Simulation summary

Within harmonic transition-state theory on optB88-vdW//rev-vdW-DF2, AlH<sub>3</sub>(N(CH<sub>3</sub>)<sub>3</sub>)* dissociation to AlH<sub>3</sub>* and N(CH<sub>3</sub>)<sub>3</sub>* on a ruthenium (0001) surface precovered with 9.8 O nm⁻² (periodic surface cell of 1.02 square nanometres) (remark: the same calculation in rev-vdW-DF2 missed its lab check on clean surfaces' barriers; the barrier may be too high, as the path starts above the reactants' lowest state; any barrier to entering the layer is left out; may be too fast, as any rise to the separated fragments isn't counted) is found to have a log10 of the reaction probability per collision from the gas (300 °C, if the layer doesn't block it) of 0.0.

(CH<sub>3</sub>)<sub>3</sub>CNH<sub>2</sub>* → CH<sub>3</sub>C(CH<sub>2</sub>)(CH<sub>3</sub>)NH<sub>2</sub>* + H* on Cp-precovered Rh(111) (1.9 Cp/nm²) (periodic surface cell of 1.57 square nanometres) was studied in harmonic transition-state theory on r2SCAN+rVV10//rev-vdW-DF2 (remark: the same calculation in rev-vdW-DF2 missed its lab check on clean surfaces' barriers; any barrier to entering the layer is left out; the slab's lower magnetic state isn't used; may be too fast, as any rise to the separated fragments isn't counted), where its log10 of the reaction probability per collision from the gas (300 °C, if the layer doesn't block it) equals 0.0.

*IrCl(CO)<sub>3</sub> → *Ir(CO)<sub>3</sub> + *Cl on Ir(111) predosed with zinc to 15.5 atoms nm⁻² (periodic surface cell of 1.03 square nanometres) was studied in harmonic transition-state theory on r2SCAN+rVV10//rev-vdW-DF2 (remark: the same calculation in rev-vdW-DF2 missed its lab check on clean surfaces' barriers; DFT didn't follow the whole path; may be too fast, as any rise to the separated fragments isn't counted), where its log10 of the reaction probability per collision from the gas (300 °C) equals 0.0.

Within harmonic transition-state theory on r2SCAN+rVV10//rev-vdW-DF2, *MoO<sub>2</sub>I<sub>2</sub> → *MoO<sub>2</sub>I + *I on Mo(321) predosed with oxygen to 10.8 atoms nm⁻² (periodic surface cell of 1.11 square nanometres) (remark: the same calculation in rev-vdW-DF2 missed its lab check on clean surfaces' barriers; the layer rearranges into a higher form than its reference, and a lower one may exist; may be too fast, as any rise to the separated fragments isn't counted) is found to have a log10 of the reaction probability per collision from the gas (300 °C, if the layer doesn't block it) of 0.0.

Within harmonic transition-state theory on RPBE//rev-vdW-DF2, the decomposition of SiH<sub>3</sub>Cl* to SiH<sub>2</sub>Cl* + H* over Ni/Si-terminated NiSi(111) in the presence of preadsorbed atomic chlorine (6.9 atoms/nm²) (periodic surface cell of 1.16 square nanometres) (remark: any barrier to entering the layer is left out) is found to have a log10 of the reaction probability per collision from the gas (300 °C, if the layer doesn't block it) of -15.8.

Within harmonic transition-state theory on r2SCAN+rVV10//rev-vdW-DF2, HCl dissociation (HCl* → Cl* + H*) on PtSi(011) (b < a < c), Si terminated, at a Pt precoverage of 7.6 per nm² (periodic surface cell of 1.58 square nanometres) (remark: the same calculation in rev-vdW-DF2 missed its lab check on clean surfaces' barriers; the layer has a lower arrangement that the search missed; the saddle has no imaginary mode on a rigid slab) is found to have a log10 of the reaction probability per collision from the gas (300 °C) of -0.1.

Within harmonic transition-state theory on rev-vdW-DF2, WOCl<sub>4</sub>(ads) → WCl<sub>4</sub>(ads) + O(ads) on WSi<sub>2</sub>(112) (tetragonal, Si termination, I precoverage 5.6 nm⁻²) (periodic surface cell of 1.24 square nanometres) (remark: this method missed its lab check on clean surfaces' barriers; the layer has a lower arrangement that the search missed; the barrier may be too high, as the path starts above the reactants' lowest state; the surface itself rearranges; the layer rearranges into a higher form than its reference, and a lower one may exist; may include a further rebuilding of the surface; may be too fast, as any rise to the separated fragments isn't counted) is found to have a log10 of the reaction probability per collision from the gas (300 °C, if the layer doesn't block it) of -10.6.

SiH<sub>3</sub>CH<sub>3</sub>(ads) → SiH<sub>2</sub>CH<sub>3</sub>(ads) + H(ads) on MoSi<sub>2</sub>(112) (tetragonal, Si termination, I precoverage 5.6 nm⁻²) (periodic surface cell of 1.24 square nanometres) was studied in harmonic transition-state theory on r2SCAN+rVV10//rev-vdW-DF2 (remark: the same calculation in rev-vdW-DF2 missed its lab check on clean surfaces' barriers; the barrier may be far too high, as the path may not begin at the reactant's lowest pose; the surface itself rearranges; the layer rearranges into a higher form than its reference, and a lower one may exist; the search may have missed a lower arrangement of the layer), where its log10 of the reaction probability per collision from the gas (300 °C, if the layer doesn't block it) equals -9.0.

SiH<sub>3</sub>CH<sub>3</sub>* → SiH<sub>2</sub>CH<sub>3</sub>* + H* on I-precovered, Si-terminated NbSi<sub>2</sub>(10-12) (5.2 I/nm²) (periodic surface cell of 1.53 square nanometres) was studied in harmonic transition-state theory on r2SCAN+rVV10//rev-vdW-DF2 (remark: the same calculation in rev-vdW-DF2 missed its lab check on clean surfaces' barriers; the surface itself rearranges; the layer rearranges into a higher form than its reference, and a lower one may exist; any barrier to entering the layer is left out), where its log10 of the reaction probability per collision from the gas (300 °C, if the layer doesn't block it) equals -0.3.

Al(CH<sub>3</sub>)<sub>2</sub>Cl* ⟶ Al(CH<sub>3</sub>)Cl* + CH<sub>3</sub>* on Al/Ni-terminated NiAl(110) with a CO areal density of 8.5 per nm² (periodic surface cell of 0.94 square nanometres) was studied in harmonic transition-state theory on RPBE//rev-vdW-DF2 (remark: the barrier may be too high, as the path starts above the reactants' lowest state; any barrier to entering the layer is left out; may be too fast, as any rise to the separated fragments isn't counted), where its log10 of the reaction probability per collision from the gas (300 °C, if the layer doesn't block it) equals -23.7.

the reaction Ir(C2H4)2(Cp)* → Ir(cyclo[CCHCHCHCH])(C2H4)2* + H* on Si-terminated IrSi(011) (axes b < a < c) was studied in harmonic transition-state theory on RPBE//rev-vdW-DF2 (remark: the barrier may be far too high, as the path may not begin at the reactant's lowest pose), where its log10 of the reaction probability per collision from the gas (300 °C) equals -16.1.

Within harmonic transition-state theory on r2SCAN+rVV10//rev-vdW-DF2, the reaction SiH3N(CH3)2* → N(CH3)2* + SiH3* on Ni-terminated δ-Ni2Si(100) (axes b < a < c) precovered with 5.7 CO per nm² (1.05 nm² cell) (remark: the same calculation in rev-vdW-DF2 missed its lab check on clean surfaces' barriers; the layer rearranges into a higher form than its reference, and a lower one may exist; only an estimate, as no saddle converged; may be too fast, as any rise to the separated fragments isn't counted) is found to have a log10 of the reaction probability per collision from the gas (300 °C, if the layer doesn't block it) of 0.0.

Within harmonic transition-state theory on RPBE//rev-vdW-DF2, the reaction Al(CH3)2Cl* → Al(CH3)2* + Cl* on Al/Rh-terminated RhAl(110) precovered with 11.9 F per nm² (1.01 nm² cell) (remark: the layer has a lower arrangement that the search missed; the surface itself rearranges; may include a further rebuilding of the surface; any barrier to entering the layer is left out; may be too fast, as any rise to the separated fragments isn't counted) is found to have a log10 of the reaction probability per collision from the gas (300 °C, if the layer doesn't block it) of -6.4.

Within harmonic transition-state theory on r2SCAN+rVV10//rev-vdW-DF2, the reaction Ti(CH3)2Cp2* → Ti(cyclo[CCHCHCHCH])(CH3)2(Cp)* + H* on Si-terminated C54-TiSi2(111) precovered with 8.8 Cl per nm² (periodic surface cell of 1.82 square nanometres) (remark: the same calculation in rev-vdW-DF2 missed its lab check on clean surfaces' barriers; the barrier may be far too high, as the path may not begin at the reactant's lowest pose; the surface itself rearranges; counts from the reactant's rearranged layer; the top may be too high, as its layer is in a higher form than the reactant's; may include a further rebuilding of the surface; may be too fast, as any rise to the separated fragments isn't counted) is found to have a log10 of the reaction probability per collision from the gas (300 °C, if the layer doesn't block it) of -24.0.

Within harmonic transition-state theory on rev-vdW-DF2, SiH<sub>3</sub>Cl* → SiH<sub>3</sub>* + Cl* over Si-terminated TaSi<sub>2</sub>(10-12) in the presence of 7.9 CH<sub>3</sub>O per nm² (periodic surface cell of 1.53 square nanometres) (remark: this method missed its lab check on clean surfaces' barriers; the layer has a lower arrangement that the search missed; the surface itself rearranges; the search may have missed a lower arrangement of the layer; may include a further rebuilding of the surface; any barrier to entering the layer is left out; no saddle, and the path may rise further) is found to have a log10 of the reaction probability per collision from the gas (300 °C, if the layer doesn't block it) of -4.8.

Within harmonic transition-state theory on optB88-vdW//rev-vdW-DF2, the reaction Al(CH3CH(CH2)CH3)3* → Al(CH3CH(CH2)CH3)2* + CH3CH(CH2)CH3* on Al-terminated θ-CuAl2(001) precovered with 1.6 hfac per nm² (1.83 nm² cell, hfac: hexafluoroacetylacetonate) (remark: the same calculation in rev-vdW-DF2 missed its lab check on clean surfaces' barriers; the barrier may be far too high, as the top wasn't joined to the reactant; no saddle, as the path falls straight to the products; may be too fast, as any rise to the separated fragments isn't counted) is found to have a log10 of the reaction probability per collision from the gas (300 °C, if the layer doesn't block it) of -3.3.

the reaction TiCpCl3* → TiCl3* + (Cp)* on Al-terminated Al3Ti(110) precovered with 7.1 CH3 per nm² (periodic surface cell of 1.4 square nanometres) was studied in harmonic transition-state theory on RPBE//rev-vdW-DF2 (remark: the layer has a lower arrangement that the search missed; the program warned about an electronic state; the layer rearranges into a lower form than its reference; the search may have missed a lower arrangement of the layer; the layer is metastable; only an estimate, as no saddle converged; may be too fast, as any rise to the separated fragments isn't counted), where its log10 of the reaction probability per collision from the gas (300 °C, if the layer doesn't block it) equals -50.4.

the reaction Ti(N(CH3)2)2Cl2* → Ti(N(CH3)2)2Cl* + Cl* on Al-terminated γ-TiAl(110) precovered with 7.3 CH3 per nm² (1.37 nm² cell) was studied in harmonic transition-state theory on optB88-vdW//rev-vdW-DF2 (remark: the same calculation in rev-vdW-DF2 missed its lab check on clean surfaces' barriers; the barrier may be far too high, as the path may not begin at the reactant's lowest pose; the surface itself rearranges; counts from the reactant's rearranged layer; any barrier to entering the layer is left out; may be too fast, as any rise to the separated fragments isn't counted), where its log10 of the reaction probability per collision from the gas (300 °C, if the layer doesn't block it) equals -8.3.

Within harmonic transition-state theory on optB88-vdW//rev-vdW-DF2, the reaction ScCp3* → Sc(cyclo[CCHCHCHCH])Cp2* + H* on Al/Sc-terminated Al3Sc(111) precovered with 6.9 H per nm² (periodic surface cell of 2.03 square nanometres) (remark: the same calculation in rev-vdW-DF2 missed its lab check on clean surfaces' barriers; the surface itself rearranges; the search may have missed a lower arrangement of the layer; any barrier to entering the layer is left out; only an estimate, as no saddle converged; may be too fast, as any rise to the separated fragments isn't counted) is found to have a log10 of the reaction probability per collision from the gas (300 °C, if the layer doesn't block it) of -0.2.

Within harmonic transition-state theory on RPBE//rev-vdW-DF2, Al(CH<sub>3</sub>)<sub>2</sub>Cl* → Al(CH<sub>3</sub>)<sub>2</sub>* + Cl* on Al/Ir-terminated IrAl(110) with 7.8 preadsorbed CH<sub>3</sub> per nm² (periodic surface cell of 1.02 square nanometres) (remark: the surface itself rearranges; the layer rearranges into a higher form than its reference, and a lower one may exist; may be too fast, as any rise to the separated fragments isn't counted) is found to have a log10 of the reaction probability per collision from the gas (300 °C, if the layer doesn't block it) of -40.2.

the reaction SiH3N(CH3)2* → SiH2N(CH3)2* + H* on Si-terminated MnP-type RhSi(011) (axes b < a < c) precovered with 3.8 PF3 per nm² (periodic surface cell of 1.58 square nanometres) was studied in harmonic transition-state theory on RPBE//rev-vdW-DF2 (remark: the layer rearranges into a higher form than its reference, and a lower one may exist; may be too fast, as any rise to the separated fragments isn't counted), where its log10 of the reaction probability per collision from the gas (300 °C, if the layer doesn't block it) equals -15.6.

Within harmonic transition-state theory on RPBE//rev-vdW-DF2, the reaction SiH2I2* → SiHI2* + H* on Si-terminated NiSi2(111) precovered with 8.7 Cl per nm² (1.15 nm² cell) (remark: the surface itself rearranges; the layer rearranges into a higher form than its reference, and a lower one may exist) is found to have a log10 of the reaction probability per collision from the gas (300 °C, if the layer doesn't block it) of -34.3.

Within harmonic transition-state theory on rev-vdW-DF2, the reaction Co(EtCp)2* → Co(cyclo[C(CHCH3)CHCHCHCH])(EtCp)* + H* on Si-terminated CoSi2(111) precovered with 4.7 I per nm² (1.49 nm² cell) (remark: this method missed its lab check on clean surfaces' barriers; may be too fast, as any rise to the separated fragments isn't counted) is found to have a log10 of the reaction probability per collision from the gas (300 °C, if the layer doesn't block it) of -2.1.